First-principles data

Within r2SCAN meta-GGA, lithium rhodium boride (Li₂Rh₂B) (space group #127) is found to have a V/N of 12.9 Å³ per atom.